Calculations on the Zn-vacancy pair (Zn_Al–v_N) in AlN (charge -2, atom: Al with 3 N at 1.90 to 1.94 Å and 1 Zn at 2.62 Å, 1.9 Å from the defect) with HSE06 ΔSCF on r²SCAN geometries (remark: such values missed their lab check, which had only other elements) yield a core-level Al 2p binding-energy shift (relative to the perfect crystal) of -1.80 eV. With PBEsol ΔSCF on HSE06 geometries, we obtain for an Al atom (bonded to 4 O at 1.80 to 1.88 Å; 1.9 Å from the defect's centre; 4.1 Å into the amorphous Al2O3 from the interface) at an O vacancy (charge +1; spin moment 1 μB; 4.4 Å into the amorphous Al2O3 from the interface) in a stack of amorphous Al2O3 on β-Ga2O3(-201) (remark: atoms' shifts narrowly missed their lab check; one small model of the interface; the glass has partly ordered; the mean of any spin-split line; the frozen core made Al's shifts 12% off in test molecules) a core-level Al 2p binding-energy shift (relative to the mean line inside the amorphous Al2O3 without the defect) of 0.10 eV. Calculations on an Al atom (bonded to 3 N at 1.76 to 1.89 Å; 2.2 Å from the defect's centre; 1.1 Å into the Al0.25Ga0.75N from the interface at the N face (000-1) of Al0.25Ga0.75N) at an N vacancy (charge +1; 3.3 Å into the Al0.25Ga0.75N from the interface at the N face (000-1) of Al0.25Ga0.75N) in a stack of Al0.25Ga0.75N with Si3N4 films on its polar faces with r²SCAN ΔSCF on HSE06 geometries (remark: atoms' shifts narrowly missed their lab check; one small model of the interface; the frozen core made Al's shifts 12% off in test molecules) yield a core-level Al 2p binding-energy shift (relative to the mean line inside the Al0.25Ga0.75N without the defect) of 0.90 eV. Calculations on Al on Zr's site next to C on O's site in monoclinic ZrO2 in P21/c (charge +1, on the O site with 3 Zr at 2.05 to 2.16 Å, atom: Al with 4 O at 1.83 to 1.94 Å and 1 C at 1.92 Å, part of the defect) with PBEsol ΔSCF on r²SCAN geometries (remark: such values missed their lab check, which had only other elements) yield a core-level Al 2p binding-energy shift (relative to Al on Zr's site at charge -1) of -0.89 eV. With r²SCAN ΔSCF, we obtain for Hf on Al's site next to Si on Al's site in α-Al2O3 in R-3c (charge -2, atom: Al with 3 O at 1.79 Å, 2.4 Å from the defect) (remark: such values missed their lab check, which had only other elements) a core-level Al 2p binding-energy shift (relative to the perfect crystal) of -1.74 eV, an initial-state part of the Al 2p shift (relative to the perfect crystal) of -1.34 eV and a final-state (screening) part of the Al 2p shift (relative to the perfect crystal) of -0.40 eV. With r²SCAN ΔSCF on HSE06 geometries, we obtain for an Al atom (bonded to 1 H at 1.61 Å and 3 O at 1.71 to 1.80 Å; bonded to the added H; 4.3 Å into the amorphous Al2O3 from the interface at the Ga face (0001) of GaN) at interstitial H (charge -1; 3.3 Å into the amorphous Al2O3 from the interface at the Ga face (0001) of GaN) in a stack of Al2O3/GaN(0001) (remark: atoms' shifts narrowly missed their lab check; one small model of the interface; the glass has partly ordered; includes a wider rearrangement of the stack; the frozen core made Al's shifts 12% off in test molecules) a core-level Al 2p binding-energy shift (relative to the mean line inside the amorphous Al2O3 without the defect) of -0.19 eV. With r²SCAN ΔSCF, we obtain for Al on Ga's site next to interstitial N in wurtzite GaN in P63mc (charge +3, atom: Al with 5 N at 1.86 to 2.19 Å and 3 Ga at 2.68 Å, part of the defect) (remark: such values missed their lab check, which had only other elements) a core-level Al 2p binding-energy shift (relative to Al on Ga's site at charge 0) of 1.67 eV, an initial-state part of the Al 2p shift (relative to Al on Ga's site at charge 0) of 1.71 eV and a final-state (screening) part of the Al 2p shift (relative to Al on Ga's site at charge 0) of -0.04 eV. Calculations on an Al atom (bonded to 4 O at 1.71 to 1.78 Å; 4.9 Å from the defect's centre; 0.9 Å into the amorphous Al2O3 from the interface) at an O vacancy with added H (charge +3; 2.1 Å into the amorphous InGaZnO4 from the interface) in a stack of amorphous Al2O3 film on amorphous InGaZnO4 with HSE06 ΔSCF (remark: atoms' shifts narrowly missed their lab check; one small model of the interface; includes a wider rearrangement of the stack; an unsure alignment; atoms move off their sites; the passivant doesn't stay bonded at the defect; the frozen core made Al's shifts 12% off in test molecules) yield a core-level Al 2p binding-energy shift (relative to the mean line inside the amorphous Al2O3 without the defect) of 0.37 eV. With PBEsol ΔSCF on HSE06 geometries, we obtain for an Al atom (bonded to 5 O at 1.79 to 1.90 Å; 2.3 Å from the defect's centre; 0.8 Å into the amorphous Al2O3 from the interface) at an O vacancy (charge -1; spin moment 1 μB; at the interface) in a stack of orthorhombic Hf0.5Zr0.5O2(100)/amorphous Al2O3 stack (remark: atoms' shifts narrowly missed their lab check; one small model of the interface; the alloy is an ordered stand-in; the mean of any spin-split line; the frozen core made Al's shifts 12% off in test molecules) a core-level Al 2p binding-energy shift (relative to the same atom without the defect) of -0.24 eV. Calculations on an added Al atom (bonded to 1 O at 1.82 Å, 1 C at 2.07 Å and 2 Al at 2.74 to 2.78 Å; in the electrode's outer plane) at Al on Ti's site (in the electrode's outer plane) in a stack of (001)-oriented monoclinic HfO2 between (001)-oriented Ti3AlC electrodes with PBEsol ΔSCF on r²SCAN geometries (remark: atoms' shifts narrowly missed their lab check; one small model of the interface; the stack's own moments are left out; the frozen core made Al's shifts 12% off in test molecules) yield a core-level Al 2p binding-energy shift (relative to the mean line inside the electrode without the defect) of 1.12 eV, an initial-state part of the Al 2p shift (relative to the mean line inside the electrode without the defect) of 0.99 eV and a final-state (screening) part of the Al 2p shift (relative to the mean line inside the electrode without the defect) of 0.13 eV. Calculations on an Al atom (bonded to 4 O at 1.75 to 1.80 Å; 2.0 Å from the defect's centre; 3.4 Å into the amorphous Al2O3 from the interface) at an O vacancy (charge +2; 1.7 Å into the amorphous Al2O3 from the interface) in a stack of Al2O3/In0.5Ga0.5As(001) with the substrate ending in a cation plane with HSE06 ΔSCF (remark: atoms' shifts narrowly missed their lab check; one small model of the interface; the alloy is an ordered stand-in; the frozen core made Al's shifts 12% off in test molecules) yield a core-level Al 2p binding-energy shift (relative to the same atom without the defect) of 1.52 eV. With PBEsol ΔSCF on HSE06 geometries, we obtain for an Al atom (bonded to 5 O at 1.82 to 2.06 Å; 2.3 Å from the defect's centre; 5.5 Å into the amorphous Al2O3 from the other interface) at an O vacancy (charge +2; 4.2 Å into the amorphous Al2O3 from the interface) in a stack of amorphous Al2O3 on amorphous In3GaZn2O8 (remark: atoms' shifts narrowly missed their lab check; one small model of the interface; includes a wider rearrangement of the stack; an unsure alignment; the frozen core made Al's shifts 12% off in test molecules) a core-level Al 2p binding-energy shift (relative to the mean line inside the amorphous Al2O3 without the defect) of 0.89 eV, an initial-state part of the Al 2p shift (relative to the mean line inside the amorphous Al2O3 without the defect) of 0.81 eV and a final-state (screening) part of the Al 2p shift (relative to the mean line inside the amorphous Al2O3 without the defect) of 0.08 eV.